DFT results

cubic Ti₆PdBi in Pm3̄, Sb-for-Bi substitution, on 1 of 4 sublattice sites
functional: PBEsol
electronic density of states near the Fermi level (within about 0.4 eV): 1.121 states/eV per atom

Ti4SnBiN2 in P-6m2, neutral Bi vacancy, 32-atom cell
functional: HSE06
electronic density of states near the Fermi level (within about 0.4 eV): 0.459 states/eV per atom

cubic MgYIr₄ in F4̄3m, Pt-for-Ir substitution, Pt doping level: 6.25%
functional: r2SCAN
remark: doubtful: the k-mesh, or the interpolation on it, may be too coarse
electronic density of states near the Fermi level (within about 0.4 eV): 0.726 states/eV per atom

hexagonal Ni₂Ge (dinickel germanide) in P6₃/mmc, Cd-for-Ge substitution, on 1 of 12 sublattice sites
functional: r2SCAN
electronic density of states near the Fermi level (within about 0.4 eV): 0.557 states/eV per atom

anti-CdI2-type dititanium oxide in P3̄m1, N-for-O substitution, N doping level: 25%
functional: rev-vdW-DF2
remark: doubtful: the average over energy may be far from the value at the Fermi level itself, and can even change the other way
electronic density of states near the Fermi level (within about 0.4 eV): 0.507 states/eV per atom

BaPtAuAs2 in Cmme
functional: PBEsol
electronic density of states near the Fermi level (within about 0.4 eV): 0.294 states/eV per atom

tetragonal TiNi₂Cu in P4/mmm, Pt-for-Ni substitution, Pt doping level: 25%
functional: PBEsol
electronic density of states near the Fermi level (within about 0.4 eV): 0.496 states/eV per atom

trigonal IrRhCoCu in P3m1, Mn-for-Co substitution, on 1 of 9 sublattice sites
functional: PBEsol
electronic density of states near the Fermi level (within about 0.4 eV): 1.065 states/eV per atom
degree of spin polarisation around E_F: 9.97 %
cell spin magnetic moment: 22.4 Bohr magnetons
largest on-site spin moment: 1.995 Bohr magnetons

tetragonal Co₂Pt in I4/mmm
functional: LDA
electronic density of states near the Fermi level (within about 0.4 eV): 1.167 states/eV per atom
degree of spin polarisation around E_F: -38.81 %
largest on-site spin moment: 1.677 Bohr magnetons

monoclinic Nb₃B₄ in C2/m
functional: vdW-DF2
electronic density of states near the Fermi level (within about 0.4 eV): 0.310 states/eV per atom

monoclinic Ag₈SbP₂ in C2/m
functional: r²SCAN+SOC
electronic density of states near the Fermi level (within about 0.4 eV): 0.219 states/eV per atom

tetragonal Ta₂Mo in I4/mmm
functional: r2SCAN
electronic density of states near the Fermi level (within about 0.4 eV): 0.912 states/eV per atom

hexagonal YCuAl in P6̄2m
functional: PBEsol
electronic density of states near the Fermi level (within about 0.4 eV): 0.544 states/eV per atom

tetragonal Sc₄RuCo in I422, neutral missing Co atom, supercell size: 24 atoms
functional: HSE03
electronic density of states near the Fermi level (within about 0.4 eV): 0.854 states/eV per atom

tetragonal BaAu₂Ga₂ in P4/nmm, neutral missing Ba atom, supercell size: 40 atoms
functional: HSE06
electronic density of states near the Fermi level (within about 0.4 eV): 0.454 states/eV per atom

CaCu5-type SrPt₅
functional: rMS-RPBEl
electronic density of states near the Fermi level (within about 0.4 eV): 0.677 states/eV per atom

monoclinic Sr₆AgIn in C2/m, neutral missing Sr atom (13-fold site), supercell size: 32 atoms
functional: r2SCAN
electronic density of states near the Fermi level (within about 0.4 eV): 0.964 states/eV per atom

Co3Ni2Cu2 in R3m
functional: PBEsol
electronic density of states near the Fermi level (within about 0.4 eV): 0.981 states/eV per atom
degree of spin polarisation around E_F: -58.43 %
largest on-site spin moment: 1.659 Bohr magnetons

rhombohedral Pd₃Tl₂Se₂ in R3̄m, Te-for-Se substitution, on 1 of 8 sublattice sites
functional: MS-B86bl
electronic density of states near the Fermi level (within about 0.4 eV): 0.508 states/eV per atom

rhombohedral Ge₂Si₃C₂ in R3m
functional: PBEsol
remark: doubtful: it relaxed to a cell whose proportions differ from the given one's by over 8%
electronic density of states near the Fermi level (within about 0.4 eV): 0.179 states/eV per atom

rocksalt titanium mononitride, Sb-for-Ti substitution, on 1 of 27 sublattice sites
functional: AM05
electronic density of states near the Fermi level (within about 0.4 eV): 0.402 states/eV per atom

monoclinic SbTe₅ in P2/m
functional: MS-B86bl
electronic density of states near the Fermi level (within about 0.4 eV): 0.438 states/eV per atom

Sc3In5 in Cmmm, neutral In vacancy (site 3 of 3), 32-atom cell
functional: PBEsol
electronic density of states near the Fermi level (within about 0.4 eV): 0.676 states/eV per atom

hexagonal In₇Sn₃ in P6₃mc, Ga-for-In substitution (6-fold site), on 1 of 28 sublattice sites
functional: PBEsol
electronic density of states near the Fermi level (within about 0.4 eV): 0.507 states/eV per atom